crystal, symmetry, case, functional, IP [eV]
Pb2Sn2HgS5 (010), "Cm, no. 8", 8.3 Å film, HISS+SOC, 5.3
CoPSe (cobalt phosphoselenide), "Pca21, no. 29", "(100)-oriented surface, 11.0 Å film", HISS, 5.8
Li2TlCl3 (010), "Immm, no. 71", 10.2 Å film, HISS, 7.7
CsVSe2, C2/c, "(001) surface, 10.6 Å film", r²SCAN, 4.0
Cs2RbFeF6 (110), "Fm-3m, no. 225", 6.5 Å film, HSE06, 7.1
Pb4GeTe5 (11-20), "R-3m, no. 166", 6.7 Å film, HLE16, 5.1
Pb4S3Se, Pmmn, "(100) surface, 10.5 Å film", MGGAC, 4.5
LiBiF4 (101), "I41/a, no. 88", 14.3 Å film, PBEsol+D3(BJ), 6.9
ordered InP0.75Sb0.25 (11-20), "R3m, no. 160", 10.7 Å film, SCAN+rVV10, 5.0
Pd2GeO6, -, "fluorine incorporated on the oxygen sublattice (F_O) (next to 2 Ge and 1 Pd) in a sheet, 1 in 30", PBEsol, 6.8
Na2MgSnSe4, I-4, "(100) surface, 10.3 Å film", LDA, 5.8
ordered Cd0.75Hg0.25S0.5Se0.5 (11-20), "R3m, no. 160", 10.5 Å film, N12, 5.5